First-principles data

| crystal | symmetry | system | functional | remark | result |
|---|---|---|---|---|---|
| C11H7N | P21 | +0.75% biaxial strain in the (001) plane | r2SCAN+D3(BJ) | - | calculated direct band gap 2.841 eV |
| Be1 Hg3 S4 | P4̄3m, no. 215 | - | r²SCAN | - | effective mass of electrons 0.11 m0 |
| tin ditelluride | P6₃mc, no. 186 | - | DFT-LDA | doubtful: it relaxed to a cell whose proportions differ from the given one's by over 8% | volume 29.4 A^3/atom |
| In1 Mg1 | C2/m, no. 12 | - | vdW-DF-cx | doubtful | ⟨v_F⟩ 11.19 10⁵ m/s |